1. indium phosphide [F-43m], (111)[11-2] shear loading, all other σij = 0: r2SCAN meta-GGA In-P bond length (most elongated bond of this type) under a shear strain of 0% 2.558 angstrom, In-P bond length (most elongated bond of this type) under a shear strain of 1.4% 2.558 angstrom, In-P bond length (most elongated bond of this type) under a shear strain of 3.5% 2.558 angstrom, In-P bond length (most elongated bond of this type) under a shear strain of 7% 2.561 angstrom, In-P bond length (most elongated bond of this type) under a shear strain of 10.5% 2.565 angstrom, In-P bond length (most elongated bond of this type) under a shear strain of 14% 2.571 angstrom